First-principles data

Q: What does DFT-r2SCAN give for KNaPdF6 (P4/nmm)?
A: The volume is 16.2 Å³/atom.